First-principles data

[HISS+SOC] LaNiAl4Ge2 (space group R-3m, #166), +1% biaxial strain parallel to (0001): volume per atom = 19.6 A^3/atom
[LDA] NiBiTe (space group P3m1, #156): volume per atom = 22.7 A^3/atom